B2 Fe1 (Pmmn, no. 59), at the lattice parameters of RuB$_{2}$ by vdW-DF-cx -> electronic DOS in a window of about ±0.2 eV centered on the Fermi energy 0.354 states/eV per atom